Calculated properties

In₂Pd [P4/mmm, No. 123]
functional: AM05
lowest zone-center optical phonon frequency (negative if imaginary): 69.07 cm⁻¹

Ba₃Lu₄O₉ [R32, No. 155]
functional: SevenNet-0 (machine-learned potential)
lowest zone-center optical phonon frequency (negative if imaginary): 33.29 cm⁻¹

S₅SeTi₃ [Cm, No. 8], using the Hf₃S₅Se cell parameters
functional: rVV10
lowest zone-center optical phonon frequency (negative if imaginary): -84.13 cm⁻¹

C₄SiTiV₂ [P3m1, No. 156], ε_[0001] = +1.5%, uniaxial
functional: r2SCAN
lowest zone-center optical phonon frequency (negative if imaginary): 100.6 cm⁻¹